Computed values

According to r2SCAN on a learned potential's paths, migration of the Si vacancy in Si3C [No. 115] (path: the easiest) has an E_mig of 1.75 eV.
At the RPA+ on r2SCAN's orbitals level, Pd_i diffusion in GeO2 (α-quartz, neutral charge state) (remark: this method missed its lab check) shows an activation energy for migration along [0 0 1] of 0.34 eV.
According to r2SCAN+rVV10 on a learned potential's paths, Te_i diffusion in CdHgTe2 [No. 115] (path: the easiest) has an E_mig of 0.00 eV.
At the r2SCAN level, Ni_i diffusion in ZrSiO4 (zircon-type, 2+ charge state, unpaired electrons: 2) (remark: this method missed its lab check) shows an activation energy for migration along [0 0 1] of 0.79 eV.
According to r2SCAN, Sb_i diffusion in GaP [No. 216] (zinc-blende, 1- charge state) has a three-dimensional migration energy of 1.81 eV.
According to RPA+ on HSE06's orbitals, As_i diffusion in Al2O3 (corundum, 1- charge state) (remark: this method missed its lab check) has a three-dimensional diffusion barrier of 1.38 eV.
According to CCSD(T) embedded in RPA+, Cl_i diffusion in ZnSe (zinc-blende, 1+ charge state) (remark: this method missed its lab check) has a three-dimensional diffusion barrier of 0.62 eV.
According to r2SCAN, migration of the Al vacancy in AlLaO3 (rhombohedral, 3- charge state) (remark: In 80 sites r2SCAN's value is 7.30 eV, so it may not be converged with the cell's size; not checked against measurements) has a migration energy for a nearest-neighbour jump of 3.79 Å of 7.56 eV.